DFT results

| Crystal | Space group | Functional | Elastic Debye temperature [K] |
|---|---|---|---|
| CoNi3Pd4 | R-3m | EAM (force field) | 319.4 |
| TaW | Pm-3m | PET-MAD-S 1.6 (machine-learned potential) | 234.2 |
| Sn4CuAu3 | P-3m1 | PET-MAD-S 1.6 (machine-learned potential) | 172.0 |
| ordered YOBr0.25Cl0.75 | I4mm | SevenNet-0 (machine-learned potential) | 275.4 |
| Hf4CN3 | Pm-3m | SevenNet-0 (machine-learned potential) | 419.9 |
| ScInGaAlSe6 | R3 | PET-OMAD-S (machine-learned potential) | 246.0 |
| MnCo3 | Pm-3m | MEAM (force field) | 435.4 |
| ZnSnO3 | C2/m | PBEsol | 321.6 |